DFT results

Crystal, Space group, Case, experiment, Functional, Remark, Result
Ta4ZnC2P, P-6m2, -, -, r²SCAN, -, a-axis length 3.214 Å; unit-cell edge length c 12.44 Å
ordered In0.375Ga0.625P, Cm, "silicon dopant on a gallium site (site 2 of 5), 1 in 15", -, AM05, "doubtful: the moment doesn't fit the electron count, so bands are partly filled on this k-mesh", calculated maximum bandgap in the neighbourhood of the Fermi energy 0.384 eV; calculated HOMO-LUMO energy gap ΔE_HL 0.000 eV
ordered Hf0.25Ti0.75Si, Pmc21, "(1 1 0) slab, 8.3 Å film", -, mBEEF, -, work function 3.82 eV
orthorhombic barium vanadium trisulfide, -, "(1 1 0) slab, 11.5 Å film", -, GGA-PBEsol, -, specific surface energy 0.34 J m⁻²
FeRhCu2, I-4m2, "(1 0 0) slab, 3.7 Å film", -, GGA-PBEsol, -, specific surface energy 2.21 J m⁻²
Cd3SnSe4, P4/mmm, "neutral selenium vacancy defect (next to 2 Cd and 4 Sn), 32-atom cell", -, r²SCAN, -, "near-Fermi-level density of states (DOS, window half-width ≈ 0.4 eV) 0.143 states/eV per atom"
K3MoSe4, I-43m, -, -, r²SCAN, -, magnetic moment 0.12 μ_B/atom
Mo2RhCo, Pmmm, -, -, GGA-PBEsol, -, a-axis length 2.676 Å; unit-cell parameter b 3.769 Å; unit-cell edge length c 5.324 Å; density ρ 10.94 g/cc; average nearest-neighbor distance ⟨d_NN⟩ 2.605 Å; mean interatomic distance between molybdenum and its 12 nearest neighbouring atoms 2.668 Å
Ru4Co3NiAl8, I4/mmm, -, -, PET-OMat-S (machine-learned potential), -, polycrystalline transverse sound velocity 4.018 km s⁻¹; Debye temperature from elastic constants 568.9 K
Ta4Al5, I4/mmm, -, -, GGA-PBEsol, -, elastic modulus C33 251.3 GPa; elastic modulus C44 92.10 GPa; Poisson's ratio (Voigt–Reuss–Hill average) 0.269; longitudinal sound speed in the polycrystalline material 5.247 km s⁻¹; polycrystalline transverse sound velocity 2.950 km s⁻¹; Debye temperature from elastic constants 386.5 K
Au2Zn3, P-3m1, "(11-20) slab, 8.6 Å film", -, HSE, -, calculated VBM–CBM gap 0.00 eV
TiRh2, Pnma, -, -, optB86b-vdW, doubtful: it includes the strain energy of another functional's geometry, formation energy -0.73 eV/atom
Nb3Se4, P63/m, "phosphorus dopant on a selenium site (6-fold site), 1 in 24", -, SOGGA11, doubtful: it includes the strain energy of another functional's geometry, substitutional energy 0.04 eV
Nb2CSSe, -, "neutral sulfur vacancy defect in a sheet, 35-atom cell", -, r2SCAN+rVV10+SOC, doubtful, work function 5.20 eV
Sc3Zn2Ga, P-3m1, -, -, BEEF-vdW, -, "near-Fermi-level density of states (DOS, window half-width ≈ 0.2 eV) 0.814 states/eV per atom"
ordered Sn0.5Si0.5SSe, P1, -, -, r2SCAN+D3(BJ), -, electron effective mass 0.30 m_0
SnZrO3, R-3, "sheet, 1 layer", -, TASK, -, hole effective mass (harmonic mean over directions) 1.561 m_0
Au3In2Bi2, C2/m, "(001) surface, 11.5 Å film", -, r²SCAN, -, specific surface energy 0.27 J m⁻²
L12 Fe3Ge, -, -, "saturation moment per atom 1.65 μB (cubic L1_2 (ε1), 0 K)", PBEsol+SOC, -, magnetic moment 1.62 μ_B/atom
Zr2AlSi2, C2/c, "(010) surface, 7.8 Å film", -, r²SCAN, -, specific surface energy 1.73 J m⁻²
CoPt2Ni2, R3m, "neutral platinum vacancy defect (next to 3 Ni and 9 Pt), 35-atom cell", -, r²SCAN, -, "near-Fermi-level density of states (DOS, window half-width ≈ 0.4 eV) 0.963 states/eV per atom; spin polarization ratio near the Fermi energy -60.56 %; cell spin magnetic moment 28.95 Bohr magnetons; maximum local spin moment 2.141 Bohr magnetons"
Ca5Pd4Ag, P4/mmm, "(1 0 1) slab, 6.9 Å film", -, HISS, doubtful, "near-Fermi-level density of states (DOS, window half-width ≈ 0.2 eV) 0.425 states/eV per atom"
TiPtSTe3, P3m1, "neutral tellurium vacancy defect (site 2 of 3), 24-atom cell, from the pure elements", -, PET-OMat-S (machine-learned potential), doubtful: it includes the strain energy of another functional's geometry, defect formation enthalpy ΔH_f 1.31 eV
ZrNbCu2Si4, P4mm, "neutral Cu vacancy, 32-atom cell", -, HSE, -, "near-Fermi-level density of states (DOS, window half-width ≈ 0.4 eV) 0.186 states/eV per atom"
CoAl3, P63/mmc, "(0001) surface, 3.7 Å film", -, r2SCAN+SOC, -, work function 3.96 eV
tetradymite-type Sb2SeTe2, -, -, -, rVV10, -, calculated HOMO-LUMO energy gap ΔE_HL 0.146 eV
TaCo6Al5, Cmmm, "(010) surface, 6.1 Å film", -, r²SCAN, doubtful, work function 4.87 eV
InGa6P2As5, Imm2, "neutral Cu interstitial, 28-atom cell, from the pure elements", -, HSE, doubtful: it includes the strain energy of another functional's geometry, defect formation enthalpy ΔH_f 2.17 eV
Ru4CuAl5, P4/mmm, -, -, HSE, -, calculated VBM–CBM gap 0.00 eV
MgGa2SiN4, I-42m, "(1 0 0) slab, 9.1 Å film", -, HSE, doubtful: it includes the strain energy of another functional's geometry, specific surface energy 3.48 J m⁻²
FeNb2O6 (ferrous niobate), C2/m, "(0 0 1) slab, 17.9 Å film", -, GGA-PBEsol, -, magnetic moment 0.44 μ_B/atom
MnRuFeAl, R3m, "neutral Mn-on-Al antisite, 32-atom cell", -, HISS, -, "near-Fermi-level density of states (DOS, window half-width ≈ 0.4 eV) 0.349 states/eV per atom; spin polarization ratio near the Fermi energy -16.69 %; cell spin magnetic moment 20.12 Bohr magnetons; maximum local spin moment 4.032 Bohr magnetons"